r²SCAN run on FeCoP6 [C2/m] finished: free-carrier plasma frequency = 0.73 eV, rms band velocity at the Fermi level = 2.62 ×10⁵ m/s, ρλ = 258 ×10⁻¹⁶ Ω m², plasma frequency along the direction where it is lowest = 0.62 eV, maximum plasma frequency = 0.88 eV, resistivity scaling figure of merit ρλ for the best axis = 190 ×10⁻¹⁶ Ω m²
r²SCAN+U run on trigonal NiPtRhO6 [No. 163] finished: free-carrier plasma frequency = 1.28 eV, rms band velocity at the Fermi level = 1.46 ×10⁵ m/s, ρλ = 47.0 ×10⁻¹⁶ Ω m², plasma frequency along the direction where it is lowest = 1.27 eV, maximum plasma frequency = 1.31 eV, resistivity scaling figure of merit ρλ for the best axis = 43.8 ×10⁻¹⁶ Ω m²